| Formula | Space group | System | Functional | Remark | Isotropic hyperfine coupling constant of ¹⁷⁷Hf [MHz] | Axial part (A∥ − A_iso)/2 of the ¹⁷⁷Hf hyperfine tensor [MHz] |
|---|---|---|---|---|---|---|
| HfO2 | Pca21 | Sr on Hf's site next to Y on Hf's site, charge 0, spin 1/2, about C1 symmetry, nucleus: Hf with 7 O at 2.06 to 2.27 Å, 2.1 Å from the atom with the most spin | DD-PBE0 on HSE06 geometries | a lower, rearranged state exists; the electron may be partly the host's own; the isotropic part lacks core polarization | -18.7 | -0.66 |
| ordered Hf0.5Zr0.5O2 | Pc, monoclinic | Y_Zr, polar orthorhombic phase, Hf and Zr in alternate (001) planes, charge +1, spin 1, about C1 symmetry, nucleus: Hf with 7 O at 2.05 to 2.22 Å, 3.69 Å from the atom with the most spin | PBEsol on HSE06 geometries | a lower, rearranged state exists; the isotropic part lacks core polarization | -8.68 | 0.22 |
| HfSiO4 | I41/amd | Al on Si's site next to a vacancy of O, charge 0, spin 1/2, about Cs symmetry, nucleus: Hf with 7 O at 2.06 to 2.21 Å, 3.05 Å from the atom with the most spin | r²SCAN on HSE06 geometries | the isotropic part lacks core polarization | 8.20 | 4.31 |